Simulation summary

PBEsol run on monoclinic Cr1 Pt4 (space group C2/m), neutral Pt vacancy defect (Vac_{Pt}) (site 2 of 2), 30-atom cell finished: density of electronic states g(E) within roughly 0.4 eV on either side of the Fermi level = 1.173 states/eV per atom, net spin magnetization integrated over the cell = 0.019 Bohr magnetons, maximum atom-resolved spin moment = 2.363 Bohr magnetons
HSE12 run on rhombohedral Ca2 Mg3 Pd1 (space group R-3m), Zn atom occupying a Mg lattice site (Zn_{Mg}), 16.7% Zn finished: density of electronic states g(E) within roughly 0.4 eV on either side of the Fermi level = 0.419 states/eV per atom
HSE06 run on hexagonal Au1 C1 Mn2 (space group P63/mmc), neutral Au vacancy defect (Vac_{Au}), 32-atom cell finished: density of electronic states g(E) within roughly 0.4 eV on either side of the Fermi level = 0.349 states/eV per atom, spin polarization P close to the Fermi level = -21.86 %, net spin magnetization integrated over the cell = 50.53 Bohr magnetons, maximum atom-resolved spin moment = 3.306 Bohr magnetons
HSE06 run on orthorhombic O4 Ti1 W1 (space group Pmc21) finished: density of electronic states g(E) within roughly 0.4 eV on either side of the Fermi level = 0.233 states/eV per atom
HSE06 run on monoclinic Hf1 Nb2 O8 Ti1 (space group Pm), F atom occupying an O lattice site (F_{O}) (site 1 of 8), 1 in 16 finished: density of electronic states g(E) within roughly 0.4 eV on either side of the Fermi level = 0.213 states/eV per atom
optB88-vdW run on HfW3Mo4N8 (space group Pm) finished: density of electronic states g(E) within roughly 0.4 eV on either side of the Fermi level = 0.376 states/eV per atom
r2SCAN run on orthorhombic Au1 In8 Y2 (space group Cmmm), neutral antisite Au on the Y sublattice (Au_{Y}), 33-atom cell finished: density of electronic states g(E) within roughly 0.4 eV on either side of the Fermi level = 0.378 states/eV per atom
TM run on rhombohedral Au1 Co1 La6 Rh2 (space group R3) finished: density of electronic states g(E) within roughly 0.4 eV on either side of the Fermi level = 0.858 states/eV per atom
r2SCAN+rVV10 run on SbP (space group P-1) finished: density of electronic states g(E) within roughly 0.4 eV on either side of the Fermi level = 0.194 states/eV per atom
r2SCAN run on VCoSi (space group P63mc), Zr substituting for V, 1 in 12 finished: density of electronic states g(E) within roughly 0.4 eV on either side of the Fermi level = 0.511 states/eV per atom
LAK run on tetragonal Cd1 Hg2 Mg1 Se4 (space group P4mm) finished: density of electronic states g(E) within roughly 0.4 eV on either side of the Fermi level = 0.310 states/eV per atom
r2SCAN run on hexagonal Mg7 Zn1 (space group P-6m2) (remark: doubtful) finished: density of electronic states g(E) within roughly 0.4 eV on either side of the Fermi level = 0.304 states/eV per atom
N12 run on rhombohedral Ag5 Sn1 (space group R32), Cu atom occupying an Ag lattice site (Cu_{Ag}) (next to 10 Ag and 2 Sn), 1 in 20 finished: density of electronic states g(E) within roughly 0.4 eV on either side of the Fermi level = 0.283 states/eV per atom
PBEsol run on orthorhombic Ni3 Ti2 (space group Cmcm), Pt atom occupying a Ni lattice site (Pt_{Ni}) (next to 7 Ni and 5 Ti), 8.33% Pt finished: density of electronic states g(E) within roughly 0.4 eV on either side of the Fermi level = 0.807 states/eV per atom
r2SCAN+rVV10 run on A15 V3Si (space group Pm-3n), Cr substituting for V, 4.17% Cr (remark: doubtful: the cells may differ in a second way, such as a distortion that only some of them made, so their differences needn't come from the stated change) finished: density of electronic states g(E) within roughly 0.4 eV on either side of the Fermi level = 1.141 states/eV per atom
PBEsol run on Se3 Zr1, Sb atom occupying a Se lattice site (Sb_{Se}) (3-fold site) in a sheet, 4.17% Sb (remark: doubtful: the cells may differ in a second way, such as a distortion that only some of them made, so their differences needn't come from the stated change) finished: density of electronic states g(E) within roughly 0.4 eV on either side of the Fermi level = 0.179 states/eV per atom
r2SCAN run on Pt7Cu5 (space group Pmm2) finished: density of electronic states g(E) within roughly 0.4 eV on either side of the Fermi level = 0.713 states/eV per atom
r2SCAN run on tetragonal Fe4 Mn1 Ni4 Pd1 (space group P4mm) finished: density of electronic states g(E) within roughly 0.4 eV on either side of the Fermi level = 0.607 states/eV per atom, spin polarization P close to the Fermi level = -53.66 %, maximum atom-resolved spin moment = 3.706 Bohr magnetons
WC run on monoclinic Ag1 Au2 Zn4 (space group C2/m) finished: density of electronic states g(E) within roughly 0.4 eV on either side of the Fermi level = 0.249 states/eV per atom
SOGGA11 run on tetragonal Cu4 Nb5 Si4 (space group I4/m) finished: density of electronic states g(E) within roughly 0.4 eV on either side of the Fermi level = 0.351 states/eV per atom
HSE06 run on monoclinic B9 Pb1 Ru8 (space group Cc), middle pair finished: density of electronic states g(E) within roughly 0.4 eV on either side of the Fermi level = 0.188 states/eV per atom
SCAN+rVV10 run on YRh4Ga6 (space group P-6m2) finished: density of electronic states g(E) within roughly 0.4 eV on either side of the Fermi level = 0.376 states/eV per atom
PBEsol run on rhombohedral Ag3 Al2 Cu2 (space group R3m), Fe atom occupying a Cu lattice site (Fe_{Cu}) (next to 6 Ag and 6 Cu), 1 in 8 finished: density of electronic states g(E) within roughly 0.4 eV on either side of the Fermi level = 0.394 states/eV per atom, spin polarization P close to the Fermi level = -25.62 %, net spin magnetization integrated over the cell = 2.839 Bohr magnetons, maximum atom-resolved spin moment = 2.955 Bohr magnetons
r2SCAN run on orthorhombic Hf2 Lu1 N8 Sc5 (space group Immm) finished: density of electronic states g(E) within roughly 0.4 eV on either side of the Fermi level = 0.156 states/eV per atom, mixing energy relative to Sc3HfN4 and Lu3HfN4 in the Cmmm structure = 2.667 meV per atom
HISS run on monoclinic Al4 Fe3 (space group C2/m) finished: density of electronic states g(E) within roughly 0.4 eV on either side of the Fermi level = 0.189 states/eV per atom, spin polarization P close to the Fermi level = -10.84 %, maximum atom-resolved spin moment = 2.760 Bohr magnetons
r2SCAN+D3(BJ) run on Ba2YZrO6 (space group C2/m), neutral Zr-on-Ba antisite, 30-atom cell finished: density of electronic states g(E) within roughly 0.4 eV on either side of the Fermi level = 0.576 states/eV per atom
vdW-DF-cx run on TiSnTaS6 (space group Cm), neutral S vacancy (next to 1 Ta and 2 Ti), 27-atom cell finished: density of electronic states g(E) within roughly 0.4 eV on either side of the Fermi level = 0.379 states/eV per atom
r2SCAN run on Pd2Ge (space group P31m), In substituting for Pd (11-fold site), 1 in 18 finished: density of electronic states g(E) within roughly 0.4 eV on either side of the Fermi level = 0.210 states/eV per atom
optB86b-vdW run on tetragonal Mg1 Ni1 Si1 (space group P4/nmm), neutral native Mg interstitial (Mg_{i}), 48-atom cell (remark: doubtful: a label or description may not fit the structure that was computed) finished: density of electronic states g(E) within roughly 0.4 eV on either side of the Fermi level = 0.482 states/eV per atom
PBEsol run on Au3SnSb2 (space group I4/mmm), Ga substituting for Sn, 1 in 5 finished: density of electronic states g(E) within roughly 0.4 eV on either side of the Fermi level = 0.444 states/eV per atom
LDA run on rhombohedral La1 Se5 Y4 (space group R-3m), neutral interstitial H (H_{i}), 30-atom cell finished: density of electronic states g(E) within roughly 0.4 eV on either side of the Fermi level = 0.461 states/eV per atom
r2SCAN run on monoclinic As3 W2 (space group C2/m), Co atom occupying a W lattice site (Co_{W}) (6-fold site), 1 in 12 finished: density of electronic states g(E) within roughly 0.4 eV on either side of the Fermi level = 0.349 states/eV per atom